According to GGA-PBEsol, Cu2Ta3 (space group I4/mmm) (remark: without LO-TO splitting) has a maximum zone-center phonon frequency (no LO-TO splitting) of 204 cm⁻¹. At the r²SCAN level, Ge4Sn (space group Imma) (biaxially strained by -1.2% in the (100) plane) (remark: without LO-TO splitting) shows a maximum zone-center phonon frequency (no LO-TO splitting) of 279 cm⁻¹. According to r²SCAN, Fe2RuCd3 (space group P4/mmm) (remark: without LO-TO splitting) has a maximum zone-center phonon frequency (no LO-TO splitting) of 198 cm⁻¹. According to PET-OMAD-S (machine-learned potential), V3In (space group Pm-3n) (remark: without LO-TO splitting) has a maximum zone-center phonon frequency (no LO-TO splitting) of 246 cm⁻¹. According to GGA-PBEsol, C5Mo2Si3 (space group R3m) (under uniaxial strain of -0.5% in the [0001] direction) (remark: without LO-TO splitting) has a maximum zone-center phonon frequency (no LO-TO splitting) of 793 cm⁻¹. According to PET-OMAD-S (machine-learned potential), CdS5Zn4 (space group R3m) (remark: without LO-TO splitting) has a maximum zone-center phonon frequency (no LO-TO splitting) of 349 cm⁻¹. According to r²SCAN, Pb3S4Sn (space group P4/mmm) (remark: without LO-TO splitting) has a maximum zone-center phonon frequency (no LO-TO splitting) of 226 cm⁻¹. At the HSE level, GeTaTi (space group I4/mmm) (remark: without LO-TO splitting) shows a maximum zone-center phonon frequency (no LO-TO splitting) of 282 cm⁻¹. At the GFN1-xTB (tight binding) level, Al2AsIn2P3 (space group R3m) (remark: without LO-TO splitting) shows a maximum zone-center phonon frequency (no LO-TO splitting) of 389 cm⁻¹. At the GGA-PBEsol level, TiZn2Zr (space group P4/mmm) (remark: without LO-TO splitting) shows a maximum zone-center phonon frequency (no LO-TO splitting) of 239 cm⁻¹. According to PET-OMat-S+D3(BJ) (machine-learned potential), InKSe2 (space group I-4m2) (remark: without LO-TO splitting) has a maximum zone-center phonon frequency (no LO-TO splitting) of 225 cm⁻¹. According to MACE-MPA-0 (machine-learned potential), CdZn2In2O6 (space group R3m) (remark: without LO-TO splitting) has a maximum zone-center phonon frequency (no LO-TO splitting) of 624 cm⁻¹. According to r²SCAN, Au3InPd2 (space group P-6m2) (remark: without LO-TO splitting) has a maximum zone-center phonon frequency (no LO-TO splitting) of 211 cm⁻¹. At the DFT-LDA level, PbSe2 (space group I4/mcm) (remark: without LO-TO splitting) shows a maximum zone-center phonon frequency (no LO-TO splitting) of 261 cm⁻¹. According to r²SCAN, Hf2HgTi (space group P4/mmm) (with the lattice vectors of MgHf2Ti) (remark: without LO-TO splitting) has a maximum zone-center phonon frequency (no LO-TO splitting) of 222 cm⁻¹. According to HSE, FeNbO4 (space group Pnc2) (with the lattice vectors of ScNbO4) (remark: without LO-TO splitting) has a maximum zone-center phonon frequency (no LO-TO splitting) of 815 cm⁻¹. Experimentally, unstrained FeNbO4 (monoclinic, P2/c) has a highest zone-centre phonon of 818 cm⁻¹ (Ag, highest Raman-active mode, Raman spectroscopy).